Within r2SCAN+rVV10, AlPO4 [P21] is found to have a formation energy per atom of -2.87 eV atom⁻¹. Experiment gives AlPO4 (phase not stated) a formation enthalpy of -1733.8 kJ/mol (single crystal, 298 K).